Calculations on the gas-phase dissociation ZnEt(NMe2) → ZnEt + NMe2 with CCSD(T)//ωB97X-D3(BJ) (remark: not checked against measurements) yield a bond strength (BDE, 0 K) of 3.13 eV.
With B2GP-PLYP-D3(BJ)//ωB97X-D3(BJ), we obtain for the reaction NiH(g) → Ni(g) + H(g) (remark: not checked against measurements; the double hybrid and the other functionals disagree; spin-contaminated) a bond strength (BDE, 0 K) of 1.94 eV.
Calculations on the gas-phase dissociation InMe2(GeH3) → InMe(GeH3) + CH3 with CCSD(T)//ωB97X-D3(BJ) (remark: not checked against measurements) yield a bond strength (BDE, 0 K) of 2.67 eV.
With r2SCAN-D4//ωB97X-D3(BJ), we obtain for the gas-phase dissociation Si(O)MeF → SiOF + CH3 (remark: not checked against measurements) a bond strength (BDE, 0 K) of 3.49 eV.
With ωB97M-V//ωB97X-D3(BJ), we obtain for the gas-phase dissociation tBu-amd → CH3C(N)NC(CH3)3 + tBu (parent molecule: the neutral radical of the N,N'-di-tert-butylacetamidinato ligand) (remark: not checked against measurements) a bond strength (BDE, 0 K) of 2.84 eV.
With r2SCAN-D4//ωB97X-D3(BJ), we obtain for the gas-phase dissociation PEt3 → PEt2 + C2H5 (remark: not checked against measurements) a bond strength (BDE, 0 K) of 2.67 eV.
With r2SCAN-D4//ωB97X-D3(BJ), we obtain for the gas-phase dissociation ZnMe(CH2SiMe3) → ZnMe + CH2SiMe3 (remark: not checked against measurements) a bond strength (BDE, 0 K) of 2.99 eV.
Calculations on the gas-phase dissociation IrCp(C2Me2)(CO) → IrCp(CO) + MeC≡CMe (C2Me2: 2-butyne) with ωB97M-V//ωB97X-D3(BJ) (remark: not checked against measurements; a ground state's spin is unsure) yield a bond strength (BDE, 0 K) of 2.47 eV.
With r2SCAN-D4//ωB97X-D3(BJ), we obtain for O atom loss from gaseous VO(OH)2 to form V(OH)2 (remark: not checked against measurements) a bond strength (BDE, 0 K) of 6.47 eV.
Calculations on O atom loss from gaseous SnO(OH) to form Sn(OH) with CCSD(T)//ωB97X-D3(BJ) (remark: not checked against measurements) yield a bond strength (BDE, 0 K) of 3.50 eV.
With r2SCAN-D4//ωB97X-D3(BJ), we obtain for Cl atom loss from gaseous IrCl3(OH) to form IrCl2(OH) (remark: not checked against measurements; a ground state's spin is unsure) a bond strength (BDE, 0 K) of 2.87 eV.
Calculations on the gas-phase dissociation InCl(OMe) → InCl + OCH3 with B2GP-PLYP-D3(BJ)//ωB97X-D3(BJ) (remark: not checked against measurements) yield a bond strength (BDE, 0 K) of 1.00 eV.
With ωB97M-V//ωB97X-D3(BJ), we obtain for Cl atom loss from gaseous SiCl4 to form SiCl3 (remark: not checked against measurements) a bond strength (BDE, 0 K) of 4.74 eV.
With PBE0-D3(BJ)//ωB97X-D3(BJ), we obtain for the gas-phase dissociation TiCl3(OtBu) → TiCl2(OtBu) + Cl (remark: not checked against measurements) a bond strength (BDE, 0 K) of 3.99 eV.
Calculations on the gas-phase dissociation BCl(PH3) → BCl + PH3 with ωB97M-V//ωB97X-D3(BJ) (remark: not checked against measurements; a ground state's spin is unsure; the neutral has a lower form) yield a bond strength (BDE, 0 K) of 0.01 eV.
With ωB97M-V//ωB97X-D3(BJ), we obtain for Cl atom loss from gaseous BCl2(OSiH3) to form BCl(OSiH3) (remark: not checked against measurements) a bond strength (BDE, 0 K) of 5.22 eV.
With ωB97M-V//ωB97X-D3(BJ), we obtain for H atom loss from gaseous IrHF2 to form IrF2 (remark: not checked against measurements) a bond strength (BDE, 0 K) of 2.62 eV.
Calculations on the gas-phase dissociation Zn(allyl)Me → ZnMe + allyl with PBE0-D3(BJ)//ωB97X-D3(BJ) (remark: not checked against measurements) yield a bond strength (BDE, 0 K) of 2.31 eV.
Calculations on the gas-phase dissociation RuCl(CO) → Ru(CO) + Cl with r2SCAN-D4//ωB97X-D3(BJ) (remark: not checked against measurements; a ground state's spin is unsure) yield a bond strength (BDE, 0 K) of 3.61 eV.
With B2GP-PLYP-D3(BJ)//ωB97X-D3(BJ), we obtain for I atom loss from gaseous ZrCl2I to form ZrCl2 (remark: not checked against measurements) a bond strength (BDE, 0 K) of 3.90 eV.
With r2SCAN-D4//ωB97X-D3(BJ), we obtain for the gas-phase dissociation RhMeCl2 → RhMeCl + Cl (remark: not checked against measurements; a ground state's spin is unsure) a bond strength (BDE, 0 K) of 3.38 eV.
Calculations on the reaction C2F6(g) → 2 CF3(g) (parent molecule: hexafluoroethane) with r2SCAN-D4//ωB97X-D3(BJ) (remark: not checked against measurements) yield a bond strength (BDE, 0 K) of 3.79 eV.
Calculations on the gas-phase dissociation TaEtCl3 → TaCl3 + C2H5 with B2GP-PLYP-D3(BJ)//ωB97X-D3(BJ) (remark: not checked against measurements; a ground state's spin is unsure) yield a bond strength (BDE, 0 K) of 2.75 eV.
With CCSD(T)//ωB97X-D3(BJ), we obtain for F atom loss from gaseous RuFCl to form RuCl (remark: not checked against measurements) a bond strength (BDE, 0 K) of 4.99 eV.
With B2GP-PLYP-D3(BJ)//ωB97X-D3(BJ), we obtain for the gas-phase dissociation Ru(C6H6)2 → Ru(C6H6) + C6H6 (remark: not checked against measurements) a bond strength (BDE, 0 K) of 2.40 eV.
Calculations on the gas-phase dissociation GeCl2(OH2) → GeCl2 + H2O with B2GP-PLYP-D3(BJ)//ωB97X-D3(BJ) (remark: not checked against measurements) yield a bond strength (BDE, 0 K) of 0.51 eV.
Calculations on H atom loss from gaseous RuH2(CO)3 to form RuH(CO)3 with ωB97M-V//ωB97X-D3(BJ) (remark: not checked against measurements) yield a bond strength (BDE, 0 K) of 2.88 eV.
With r2SCAN-D4//ωB97X-D3(BJ), we obtain for the gas-phase dissociation SnFCl3 → SnFCl2 + Cl (remark: not checked against measurements) a bond strength (BDE, 0 K) of 3.48 eV.
Calculations on the gas-phase dissociation Si(OSiH3) → Si + SiH3O with r2SCAN-D4//ωB97X-D3(BJ) (remark: not checked against measurements) yield a bond strength (BDE, 0 K) of 5.03 eV.
Calculations on the gas-phase dissociation BMe(OH2) → BMe + H2O with PBE0-D3(BJ)//ωB97X-D3(BJ) (remark: not checked against measurements) yield a bond strength (BDE, 0 K) of 0.22 eV.
Calculations on the gas-phase dissociation Zr(CF3)(OMe)3 → Zr(CF3)(OMe)2 + OCH3 with PBE0-D3(BJ)//ωB97X-D3(BJ) (remark: not checked against measurements) yield a bond strength (BDE, 0 K) of 4.78 eV.
Calculations on the gas-phase dissociation SnCl4(NCMe) → SnCl4 + MeCN (NCMe: acetonitrile) with r2SCAN-D4//ωB97X-D3(BJ) (remark: not checked against measurements) yield a bond strength (BDE, 0 K) of 0.31 eV.